DFT results

Formula, Theory, WF [eV]
half-Heusler PrPtBi(1 1 0) surface, r2SCAN+rVV10, 3.52